First-principles data

monoclinic hafnium oxide, fluorine at an interstitial site paired with a substitutional calcium impurity at the hafnium site (F_i–Ca_Hf)
functional: HSE06 hybrid DFT
remark: Ca_Hf–F_i can rearrange into a lower defect
defect magnetic moment μ in the q = -3 state: 0 μB